r2SCAN gives Ag1 Cl2 Cs2 F4 In1 (I4/mmm, tetragonal) (remark: doubtful: the cell and its end members may not have kept one structure) an energy of mixing from Cs2AgInCl6 and Cs2AgInF6 in the Fm-3m structure of 51.85 meV/atom.